| crystal | symmetry | system | functional | remark | surface energy per unit area [J/m2] |
|---|---|---|---|---|---|
| Pb<sub>5</sub>S<sub>4</sub>Te(11-20) surface | R-3m | 4.3 Å thick film | optB86b-vdW | doubtful: it includes the strain energy of another functional's geometry | 0.38 |
| In2AlP2As | Imm2 | (100) surface, 4.2 Å film | DFT-r2SCAN | doubtful: it includes the strain energy of another functional's geometry | 0.61 |
| LiGaSe2 | I-42d | (110) surface, 4.2 Å film | DFT-r2SCAN | - | 0.32 |
| RhSn(001) surface | P2<sub>1</sub>3 | 10.3 Å thick film | DFT-PBEsol | - | 1.22 |
| GeSiCSn | R3m | (11-20) surface, 7.4 Å film | DFT-PBEsol | - | 1.19 |
| NiZnGaBi | P3m1 | (11-20) surface, 8.1 Å film | RPBE | doubtful: it includes the strain energy of another functional's geometry | 0.46 |
| Ga3PAs2 | Imm2 | (010) surface, 5.9 Å film | DFT-PBEsol | - | 0.76 |
| Ba<sub>2</sub>LaNbO<sub>6</sub>(010) surface | C2/m | 12.1 Å thick film | DFT-PBE | doubtful: it includes the strain energy of another functional's geometry | 1.00 |
| Cu2GaAl2 | P3m1 | (11-20) surface, 6.2 Å film | rev-vdW-DF2 | doubtful: it includes the strain energy of another functional's geometry | 0.96 |
| TiPd<sub>2</sub>Ag(100) surface | Pmmn | 4.6 Å thick film | MACE-MPA-0 (machine-learned potential) | - | 1.15 |
| Ga<sub>4</sub>AlPAs<sub>4</sub>(010) surface | Cm | 4.0 Å thick film | DFT-PBEsol | - | 0.61 |
| GeO<sub>2</sub> (germanium dioxide) | I4<sub>1</sub>/amd | (001)-oriented surface, 6.8 Å thick film | PBE+D3 | - | 1.95 |
| rock salt scandium antimonide(001) surface | - | 8.8 Å thick film | RPBE | doubtful: it includes the strain energy of another functional's geometry | 0.42 |
| C54 titanium disilicide(001) surface | - | 10.7 Å thick film | WC | doubtful: it includes the strain energy of another functional's geometry | 2.10 |
| EuGe2-type strontium digermanide(11-20) surface | - | 10.3 Å thick film | DFT-r2SCAN | - | 0.64 |
| YScInN3 | I4mm | (110) surface, 7.0 Å film | DFT-PBEsol | - | 1.00 |
| cubic barium chloride(111) surface | - | 17.1 Å thick film | PET-MAD-S 1.6 (machine-learned potential) | - | 0.23 |
| CuPt-type InGaAs<sub>2</sub>(11-20) surface | - | 6.2 Å thick film | SCAN | doubtful: it includes the strain energy of another functional's geometry | 0.63 |
| wurtzite CdS | P63mc | (11-20) surface, 8.4 Å film | MACE-MPA-0 (machine-learned potential) | - | 0.28 |
| galena (lead sulfide) | Fm-3m | (110)-oriented surface, 6.4 Å thick film | DFT-r2SCAN | doubtful: it includes the strain energy of another functional's geometry | 0.69 |
| Li<sub>2</sub>CuGe(110) surface | F-43m | 8.5 Å thick film | PET-MAD-S 1.6 (machine-learned potential) | - | 0.97 |
| BNbO4 | I41/amd | (110) surface, 4.4 Å film | DFT-PBEsol | doubtful: it includes the strain energy of another functional's geometry | 1.46 |
| HfNi<sub>2</sub>GaAs(100) surface | I4mm | 7.6 Å thick film | DFT-PBE | - | 1.20 |
| HgCdSeTe(11-20) surface | R3m | 9.1 Å thick film | DFT-PBEsol | doubtful: it includes the strain energy of another functional's geometry | 0.22 |
| RuO2 | P42/mnm | (001) surface, 4.6 Å film | MACE-MPA-0 (machine-learned potential) | - | 1.74 |
| MgZnTe<sub>2</sub>(11-20) surface | R3m | 8.8 Å thick film | PW91 | doubtful: it includes the strain energy of another functional's geometry | 0.26 |
| Mg4SiGe | P4/mmm | (101) surface, 7.2 Å film | MACE-MPA-0+D3(BJ) (machine-learned potential) | - | 0.92 |
| aragonite-type strontium carbonate(001) surface | - | 4.2 Å thick film | DFT-PBEsol | - | 0.58 |
| CoNiSi<sub>2</sub>(001) surface | P2<sub>1</sub> | 8.9 Å thick film | DFT-r2SCAN | - | 1.38 |
| B2 nickel monoaluminide(110) surface | Pm-3m | 16.2 Å thick film | DFT-r2SCAN | - | 1.77 |
| ZrPtGe<sub>2</sub>(100) surface | Pmn2<sub>1</sub> | 4.1 Å thick film | MS2 | doubtful: it includes the strain energy of another functional's geometry | 1.36 |
| RhCo | P-6m2 | (11-20) surface, 7.8 Å film | DFT-PBE | doubtful: it includes the strain energy of another functional's geometry | 2.57 |